Simulation summary

r2SCAN ΔSCF on r2SCAN+rVV10 geometries run on adsorbate-free W (110) facet, surface W atom (bonded to 10 W, and to N of the adsorbate; level with the adsorbate-free surface's top heavy atom) beside reacted N2O (split into N2 (on W) and O (on W)), at a coverage of 0.88/nm² (remark: its lab check passed, but had no case like this; other products may be lower) finished: core-level W 4f7/2 binding energy (from the Fermi level, calibrated to one measured line) = 31.46 eV, core-level W 4f7/2 binding-energy shift (relative to the substrate's own line) = 0.06 eV, initial-state part of the W 4f7/2 shift (relative to the substrate's own line) = 0.20 eV, final-state (screening) part of the W 4f7/2 shift (relative to the substrate's own line) = -0.14 eV
r2SCAN ΔSCF on r2SCAN+rVV10 geometries run on OH-terminated α-cristobalite SiO2(101) bearing 4.9 single Si–OH groups per square nanometer, W atom (in Cl3HOW; bonded to O and 3 Cl, and to 2 O of the surface) of the adsorbed product of the step O-WCl4* + H2O → O-WCl3(OH)* + HCl (earlier: WCl5 binds at O-H and loses Cl as HCl), at a coverage of 0.61/nm² (remark: its lab check passed, but had no case like this; its calibration, in a metal, may not carry over; the product may have lower forms; about the mean of a spin-split line; functionals disagree widely; less sure for a transition metal in a compound) finished: core-level W 4f7/2 binding energy (from the vacuum level of the adsorbate-free surface, calibrated to one measured line) = 41.19 eV
r2SCAN ΔSCF run on orthorhombic Hf0.5Zr0.5O2 sandwiched between W(001) electrodes with 6.0 additional O atoms/nm², W atom (bonded to 1 H at 1.86 Å, 2 O at 2.16 to 2.17 Å and 6 W at 2.66 to 3.41 Å; bonded to the added H; in the electrode's outer plane that the polarization points towards) at interstitial H (0.4 Å outside the electrode's outer plane that the polarization points towards) in a stack (remark: atoms' shifts narrowly missed their lab check; one small model of the interface; the stack has a lower, rebuilt form) finished: core-level W 4f7/2 binding energy (from the Fermi level, calibrated to one measured line) = 31.29 eV, core-level W 4f binding-energy shift (relative to the mean line inside the electrode without the defect) = 0.30 eV
LAK ΔSCF on r2SCAN geometries run on monoclinic HfO2(010) between W(110) electrodes, W atom (bonded to 1 O at 2.02 Å and 9 W at 2.59 to 3.29 Å; in the electrode's outer plane) in a stack (remark: atoms' shifts narrowly missed their lab check; one small model of the interface) finished: core-level W 4f7/2 binding energy (from the Fermi level, calibrated to one measured line) = 31.48 eV, core-level W 4f binding-energy shift (relative to the mean line inside the electrode) = 0.40 eV